Al at the Σ11 (113)[1-10] symmetric tilt grain boundary in fcc Rh, substituting on the most open Rh site, one solute atom per 0.84 nm² by r²SCAN (remark: this method missed its lab check) → segregation energy from a substitutional site in bulk Rh (negative if bound) 0.02 eV